an added Mo atom in a-Ge$_2$As$_3$Se$_5$ (charge 0, mean over cells' lowest sites) was studied in DFT (r2SCAN) (remark: this method missed its lab check; a learned potential made the glass; the guest binds to a flaw of the glass in some cells), where its distance from Mo to its nearest atom equals 2.51 Å.